r²SCAN run on low-density non-crystalline InGaZnO4 (mass density 5.24 g/cm³), In atom (bonded to 6 O; 2.87 Å from the defect) at interstitial H (charge +1; as a hydroxyl; nearest metals Ga at 2.5 Å, Zn at 2.7 Å, In at 2.9 Å, Ga at 3.0 Å and In at 3.0 Å) (remark: such values missed their lab check, which had only other elements; a learned potential made the glass) finished: ¹¹⁵In quadrupolar coupling constant C_Q = -208 MHz, η (EFG) = 0.88